First-principles data

formula & symmetry & system & functional & remark & result & expt. \\
\hline
Ta7NbC4 & Pm & - & GGA-PBEsol & - & near-Fermi-level density of states (DOS, window half-width ≈ 0.4 eV) 0.280 states/eV per atom; Voigt–Reuss–Hill shear modulus 153.4 GPa; Hill-averaged Young's modulus 387.1 GPa; highest Γ-point phonon frequency of the simulation cell 706.5 cm-1; ΔH_mix relative to Nb₂C (Pnma) and Ta₂C (Pnma) 2.261 meV/atom; Poisson's ratio from the Hill-averaged bulk and shear moduli 0.262 & - \\
hexagonal Ni₆LaGe₄ & P6̄m2 & As_Ge (9-fold site), 1 in 12 & r2SCAN meta-GGA & - & substitutional energy -0.10 eV & - \\
rhombohedral Al₈Mn₅ & - & Mg_Mn (next to 6 Al and 6 Mn), 1 in 10 & HSE06 hybrid DFT & doubtful: it includes the strain energy of another functional's geometry & substitutional energy -0.10 eV & - \\
monoclinic TiZrHf₂N₄ & C2/m & (010)-oriented surface, 4.7 Å film & GGA-PBEsol & - & near-Fermi-level density of states (DOS, window half-width ≈ 0.2 eV) 0.616 states/eV per atom & - \\
C & Fd-3m & (111) surface, 10.3 Å film, hydrogen-capped & optB88-vdW & - & E_vac − E_VBM 3.92 eV & - \\
beta-Ni₂P₂O₇ & - & neutral V_O (site 1 of 3), 33-atom cell & HSE06 hybrid DFT & not the ground state & calculated widest DOS gap near the Fermi level E_F 4.479 eV; calculated highest occupied to lowest unoccupied eigenvalue gap 4.479 eV; net spin magnetization integrated over the cell 12 μ_B; max. atomic spin moment m_s 1.785 μ_B & - \\
Zn3InAlSe6 & R3 & neutral Zn vacancy, 33-atom cell & r²SCAN+D3(BJ) & - & calculated widest DOS gap near the Fermi level E_F 1.209 eV; calculated highest occupied to lowest unoccupied eigenvalue gap 1.209 eV & - \\
Y2Pd6P3 & P31m & Hf substituting for Y, 1 in 6 & r2SCAN meta-GGA & - & lattice parameter a 7.216 Å; unit-cell edge length c 4.115 Å; avg. dopant–NN distance (15 neighbors) 3.078 Å; change in average atomic volume -1.003 % & - \\
monoclinic LaBa₃S₄ & P2/c & (010)-oriented surface, 8.7 Å film & HSE06 hybrid DFT & - & near-Fermi-level density of states (DOS, window half-width ≈ 0.2 eV) 0.443 states/eV per atom & - \\
CaGeO₃ wollastonite & - & - & DFT-LDA & doubtful: it includes the strain energy of another functional's geometry & E_form -2.60 eV per atom & formation enthalpy = -1285.3 kJ/mol (triclinic, 298 K) \\
trigonal Ga₂Pd₃Hf & P3̄m1 & Cu_Pd (next to 7 Ga, 1 Hf and 6 Pd), 1 in 18 & r2SCAN meta-GGA & - & near-Fermi-level density of states (DOS, window half-width ≈ 0.4 eV) 0.423 states/eV per atom & - \\
tetragonal Al₈Mn₄Y & I4/mmm & Fe_Mn, 12.5% Fe & HSE06 hybrid DFT & - & near-Fermi-level density of states (DOS, window half-width ≈ 0.4 eV) 0.338 states/eV per atom; spin polarization near E_F -36.77 %; net spin magnetization integrated over the cell 26.58 μ_B; max. atomic spin moment m_s 3.869 μ_B & - \\
hexagonal Sn₃Hf₅ & P6₃/mcm & Zr_Hf (8-fold site), 1 in 20 & HSE06 hybrid DFT & - & near-Fermi-level density of states (DOS, window half-width ≈ 0.4 eV) 0.431 states/eV per atom & - \\
monoclinic Al₄GaNAs₄ & Cm & Si_As (site 1 of 4), 1 in 20 & r2SCAN meta-GGA & - & lattice parameter a 12.74 Å; b-axis length 3.789 Å; unit-cell edge length c 9.428 Å; avg. dopant–NN distance (4 neighbors) 2.410 Å; change in average atomic volume -0.064 % & - \\
Ca3TaO6 & R-3 & - & r2SCAN meta-GGA & - & lattice parameter a 9.477 Å; unit-cell edge length c 11.05 Å & - \\
monoclinic AlGa₃SeTe₅ & Cm & Bi_Te (site 2 of 5), 1 in 15 & GGA-PBEsol & - & calculated widest DOS gap near the Fermi level E_F 0.570 eV; calculated highest occupied to lowest unoccupied eigenvalue gap 0.000 eV & - \\
Ge2Bi2Se5 & P-3m1 & sheet, 1 layer & HSE06 hybrid DFT & - & EA 4.77 eV & - \\
monoclinic La₂SrP & Cm & neutral V_Sr, 36-atom cell & SCAN+rVV10 & - & near-Fermi-level density of states (DOS, window half-width ≈ 0.4 eV) 1.220 states/eV per atom & - \\
L21 Co₂MnGe & - & Ta_Ge, 25% Ta & GGA-PBEsol & - & lattice parameter a 5.721 Å; avg. dopant–NN distance (8 neighbors) 2.496 Å; change in average atomic volume 3.632 % & - \\
rhombohedral AlMo₂C & R3m & Ta_Mo (site 2 of 2), 1 in 14 & rev-vdW-DF2 & doubtful: it includes the strain energy of another functional's geometry & substitutional energy -0.63 eV & - \\
tetragonal Mo₃Ge₂Si₄ & I4/mmm & (101)-oriented surface, 9.6 Å film & r2SCAN meta-GGA & - & average nearest-neighbour interatomic distance 2.573 Å; geometric slab thickness excluding atomic radii 9.165 Å; closest atom–atom distance 2.502 Å & - \\
α-As₂Se₃ & - & Hg_As (site 1 of 2), 1 in 16 & r²SCAN+D3(BJ) & - & calculated widest DOS gap near the Fermi level E_F 1.227 eV; calculated highest occupied to lowest unoccupied eigenvalue gap 0.000 eV & undoped As2Se3 (monoclinic, P21/c): optical gap = 2.0 eV (single crystal, 10 K, direct-transition fit to absorption edge) \\
triclinic AlCu₅Pt₄ & P1̄ & (100)-oriented surface, 8.4 Å film & GGA-PBEsol & - & surface energy per unit area 2.08 J m-2 & - \\
ZrPdSn & Pnma & (010) surface, 4.5 Å film & HSE06 hybrid DFT & - & near-Fermi-level density of states (DOS, window half-width ≈ 0.2 eV) 0.571 states/eV per atom & - \\